* EuHI [P4/nmm]: r2SCAN+rVV10 shifted to the HSE06 gap ordinary index n_o at 589 nm (E ⊥ c) 2.32, refractive index n_c at 589 nm 2.28
* C4H9Br2NO2Pb2 [P-1]: r2SCAN+rVV10 electron occupation of the 2p subshell per nitrogen atom 3.7, VBM-referenced center of mass of the occupied N 2p partial DOS -5.14 eV, electron occupation of the 1s subshell per hydrogen atom 0.7, VBM-referenced center of mass of the occupied H 1s partial DOS -5.44 eV, electron occupation of the 6s subshell per lead atom 1.9, VBM-referenced center of mass of the occupied Pb 6s partial DOS -5.99 eV
* Na4OsO5 [I4]: r2SCAN ΔH_f -1.55 eV atom⁻¹
* CuRe2(NH3)4O8 [P-1]: r2SCAN+U+rVV10 magnitude of the Cu spin magnetic moment with spin-orbit coupling 0.67 μ_B, net μ_spin (SOC) 1.00 μB per formula unit